Computed values

Calculations on ZnHgTe2 [R3m] ((0001) biaxial strain, ε_∥ = +3%, ε_⊥ = 0) with rSCAN yield a calculated E_g (direct) of 0.281 eV.
With PET-MAD-S 1.6 (machine-learned potential), we obtain for CuTi [P4/nmm] ((001) biaxial strain, ε_∥ = -4.5%, ε_⊥ = 0) (remark: without LO-TO splitting) a highest-frequency Γ mode without LO–TO splitting of 342 cm-1.
Calculations on Al7Co [Pmmm] ((001)-plane biaxial strain: +1.5%) with DFT-PBE yield a density of states N(E) averaged over approximately E_F ± 0.2 eV of 0.378 states/eV per atom, an elastic strain energy of 3.811 meV per atom and an average in-plane stress (tensile positive) of 2.610 GPa.
With PET-OMat-S (machine-learned potential), we obtain for Pb5C3Ge2 [Imm2] a bulk modulus B_0 of 54 GPa.
Calculations on HfGeO4 [I41/a] with HSE06@PBE yield a calculated electronic band gap of 6.21 eV.
Calculations on MoWTe4 [P-6m2] ((0001)-plane biaxial strain: -1.5%) with rev-vdW-DF2 yield a mean atomic volume of 24.8 Å3/atom.
With DFT-PBEsol, we obtain for zirconium titanate [P-4m2] (at a pressure of 12 GPa) an a of 3.434 Å, a c of 5.000 Å, a calculated density of 5.721 g/cm³, a nearest-neighbor distance averaged over all atoms of 1.977 Å, a shortest Zr–neighbor distance in the first coordination shell of 2.007 Å and a maximum distance from Zr to its first-shell neighbors of 2.007 Å. Experimentally, ZrTiO4 (orthorhombic, Pbcn) at ambient pressure has a density of 5.15 g/cm³ (theoretical density from unit cell).
Calculations on In3GaO6 [R3] (-1.6% biaxial strain in the (0001) plane) with DFT-PBEsol yield an elastic strain energy of 7.078 meV per atom and an average in-plane stress (tensile positive) of -5.693 GPa.